Sr2Si2S3O3 (Fmmm, orthorhombic)
functional: r²SCAN
formation energy per atom: -1.75 eV atom⁻¹

ordered Ga0.375Al0.625P0.625As0.375 (Cm, monoclinic)
functional: SevenNet-0+D3(BJ) (machine-learned potential)
formation energy per atom: -0.48 eV atom⁻¹